DFT (PBEsol) predicts that the point defect Sn<sub>Ga</sub> in tetragonal GaTi<sub>2</sub>Zn [P4/mmm] (substitution level 1/8) has a DOS within ~0.4 eV of E<sub>F</sub> of 0.860 states/eV per atom.
DFT (r2SCAN) predicts that the (100) surface of HfNb2VC4 [I4/mmm] (6.6 Å film) has a surface energy per unit area of 1.48 J/m2.
r2SCAN+rVV10 gives trigonal Cl<sub>6</sub>Cr<sub>2</sub>In(10-11) [P-31m] (slab thickness = 12.7 Å) (remark: doubtful: it includes the strain energy of another functional's geometry) a surface energy per unit area of 0.14 J/m2.
PBEsol0 predicts that the point defect Ag<sub>Sr</sub> in tetragonal HfO<sub>3</sub>Sr (substitution level 1/6) has a theoretical largest eigenvalue gap in the neighborhood of the Fermi level of 4.900 eV and a theoretical HOMO-LUMO energy gap ΔE<sub>HL</sub> of 0.000 eV. Experimentally, undoped HfO3Sr (cubic perovskite, Pm-3m) has a band gap of 6.1 eV.
r2SCAN+D3(BJ)-ATM gives monoclinic CuGe<sub>2</sub>P<sub>3</sub>(010) [Cc] (slab thickness = 11.3 Å) a surface energy per unit area of 1.04 J/m2.
r2SCAN+D3(BJ) gives an atomically thin sheet of BiI<sub>2</sub>O<sub>2</sub>Y (remark: doubtful) an electron affinity (EA) of 4.18 eV.
optB88-vdW gives rhombohedral Pd<sub>3</sub>Rh<sub>2</sub>(10-11) [R-3m] (slab thickness = 9.4 Å) (remark: doubtful: it includes the strain energy of another functional's geometry) a surface energy per unit area of 2.10 J/m2.
DFT (PBEsol) gives the neutral point defect v<sub>S</sub> (site 6 of 6) in rhombohedral Cd<sub>4</sub>Hg<sub>3</sub>S<sub>6</sub>Se [R3m] (42-atom simulation cell) (remark: doubtful) a total spin moment per cell of 0.173 Bohr magnetons and a max. atomic spin moment m<sub>s</sub> of 0.037 Bohr magnetons.
r2SCAN+SOC gives tetragonal C<sub>2</sub>La<sub>3</sub>Si<sub>2</sub>(100) [I4/mmm] (slab thickness = 5.7 Å) a work function Φ of 3.24 eV.
DFT (PBEsol) gives hexagonal Mo<sub>5</sub>N<sub>8</sub>V<sub>3</sub> [P-6m2] a DOS within ~0.4 eV of E<sub>F</sub> of 0.424 states/eV per atom, a G<sub>H</sub> of 243.0 GPa, a Hill Young's modulus E<sub>H</sub> of 598.0 GPa, a C11 of 643.3 GPa, a C12 of 200.2 GPa and a C13 of 212.5 GPa.
DFT (r2SCAN) predicts that orthorhombic Mo<sub>5</sub>V(100) [Cmmm] (slab thickness = 4.4 Å) has an average nearest-neighbour interatomic distance of 2.511 angstrom, a slab thickness between the outermost nuclei of 2.087 angstrom and a shortest interatomic contact of 2.479 angstrom.
PET-MAD-S 1.6 (machine-learned potential) gives In2Ga2BAs5 [R3m] a wavenumber of the lowest-lying optical phonon at the Brillouin zone centre (negative if imaginary) of 37.62 cm-1.
DFT (LDA) predicts that Na2CdTiO4 [I-4] (remark: doubtful: it includes the strain energy of another functional's geometry) has an E<sub>f</sub> of -2.25 eV per atom.
PBEsol+DMFT predicts that PtCo2Ni2Al5 [Cm] has a maximum long-time d-shell magnetic moment in the paramagnetic phase of 0.365 Bohr magnetons, a largest unscreened (instantaneous) d-shell local moment of 1.353 Bohr magnetons and a mass enhancement m*/m of 1.468.
DFT (PBEsol) predicts that As substituting for Sn in La9AlSn2 [P4/mmm] (1 in 4) has a DOS within ~0.4 eV of E<sub>F</sub> of 1.156 states/eV per atom.
hybrid DFT (HSE06) gives the point defect Si<sub>As</sub> in trigonal AlAsIn<sub>2</sub>N<sub>2</sub> [P3m1] (substitution level 1/4) a DOS within ~0.4 eV of E<sub>F</sub> of 0.098 states/eV per atom.